r2SCAN gives CaZr(BO3)2 (space group R-3) an E_form of -3.17 eV/atom.
r2SCAN predicts that Sr2Ga3Sn (space group Fmmm) has an E_form of -0.63 eV/atom.
r2SCAN predicts that LaRhO3 (space group Pnma) (no spin) has an E_form of -2.39 eV/atom.
r²SCAN+rVV10 gives Sc₂(CN₂)₃ (space group #167) an E_form of -0.90 eV/atom.
HSE06 predicts that Ba₄HfTi₃O₁₂ (space group #107) has an E_form of -3.28 eV/atom.
r2SCAN predicts that TaRu2Be (space group Fm-3m) has an E_form of -0.41 eV/atom.
r2SCAN predicts that Fe₄Pt₅ (space group #139) has an E_form of -0.25 eV/atom.
r2SCAN predicts that Pt₆Si₅ (space group #11) has an E_form of -0.71 eV/atom.
r2SCAN gives Nb₃Mo₂Ru (space group #164) an E_form of -0.24 eV/atom.
r2SCAN predicts that Sc₃ZrO (space group #12) has an E_form of -1.23 eV/atom.
r²SCAN+rVV10 predicts that RbSmS₂ (space group #166) has an E_form of -2.16 eV/atom.
optB86b-vdW predicts that Lu₂Se (space group #194) has an E_form of -1.02 eV/atom.
HSEsol gives CuAuS (space group #67) an E_form of -0.15 eV/atom.
r²SCAN+rVV10 gives NaMgBO₃ (space group #15) an E_form of -2.67 eV/atom.
r2SCAN gives Hf2TiN2 (space group R-3m) an E_form of -1.57 eV/atom.
HSE06 predicts that Na3LiGa4Si8O24 (space group P2) has an E_form of -2.57 eV/atom.
r²SCAN+rVV10 predicts that Li₄(OH)₃Cl (space group #11) has an E_form of -1.75 eV/atom.
r2SCAN gives Nb₃B₂ (space group #127) an E_form of -0.71 eV/atom.
HSE06 gives Li₂MgGeTe₄ (space group #82) an E_form of -0.73 eV/atom.
r²SCAN+rVV10 predicts that NaScSnO₄ (space group #26) has an E_form of -2.66 eV/atom.
r2SCAN predicts that ScSn₂ (space group #141) has an E_form of -0.47 eV/atom.
r2SCAN gives Sr₂ZnAl₃ (space group #8) an E_form of -0.29 eV/atom.
r2SCAN gives Hf₃GeO₈ (space group #121) an E_form of -3.30 eV/atom.
HSE06 predicts that Ca₂SnO₄ (space group #55) has an E_form of -2.53 eV/atom.